{"compound": "In3N2P", "space_group": "Cc", "method": "HISS", "calculated maximum gap around the Fermi energy [eV]": 0.792, "calculated energy separation between the highest filled and lowest empty states [eV]": 0.792}
{"compound": "SnInPd2Sr", "space_group": "P4/nmm", "method": "SevenNet-l3i5 (machine-learned potential)", "remark": "without LO-TO splitting", "top zone-centre optical mode [cm^-1]": 153}